PBEsol run on Mn₅Si₃ in P6₃/mcm, No. 193 finished: cell parameter a = 6.662 Å, cell length c = 4.527 Å, mass density = 6.850 g/cm^3, average nearest-neighbor distance ⟨d_NN⟩ = 2.281 Å, shortest Si–neighbor distance in the first coordination shell = 2.286 Å, longest Si bond length in the first coordination shell = 2.671 Å [observed: a = 6.898, c = 4.802 Å (hexagonal D8_8), density 5.985 g/cm³ (X-ray)]
PBEsol run on VRuO₄ in Cmmm, No. 65, -1% biaxial strain in the (001) plane finished: atomic volume = 9.8 Å³/atom